{"formula": "intermetallic YbPtGaAl", "sg": "Pnma", "xc": "r²SCAN", "B0 [GPa]": 88}
{"formula": "CdBe4Te5", "sg": "Pmn21", "xc": "r2SCAN+rVV10", "B0 [GPa]": 56}
{"formula": "Cd2SnGeN4", "sg": "I-4", "xc": "r²SCAN", "B0 [GPa]": 147}
{"formula": "magnesium zinc beryllium telluride MgZnBeTe3", "sg": "P3_1", "xc": "r2SCAN+rVV10", "B0 [GPa]": 49}
{"formula": "BeWN2", "sg": "P63mc", "xc": "r²SCAN", "B0 [GPa]": 307}
{"formula": "intermetallic Zr5Cd4", "sg": "P4/mmm", "xc": "GGA-PBEsol", "B0 [GPa]": 99}
{"formula": "sodium calcium antimonide NaCaSb", "sg": "F-43m", "xc": "r2SCAN+rVV10", "B0 [GPa]": 31}
{"formula": "LaNiGe", "sg": "I41md", "xc": "r²SCAN", "B0 [GPa]": 94}
{"formula": "titanium tungsten oxide Ti2WO6", "sg": "P-31m", "xc": "r2SCAN+U", "B0 [GPa]": 235}
{"formula": "carbon dioxide", "sg": "P4_2/mnm", "xc": "r2SCAN+rVV10", "B0 [GPa]": 11, "experiment": "CO2 (I, Pa-3): bulk modulus = 6 GPa (high-pressure phase, zero-pressure value)"}
{"formula": "V4Au2C2N", "sg": "P-3m1", "xc": "r²SCAN", "B0 [GPa]": 214}
{"formula": "barium cerium ruthenium oxide Ba2CeRuO6", "sg": "Fm-3m", "xc": "r²SCAN", "B0 [GPa]": 149}